First-principles data

Ni2MnS3 (space group P63/mmc) was studied in r²SCAN, where its shear elastic modulus equals 56 GPa and its E equals 142 GPa.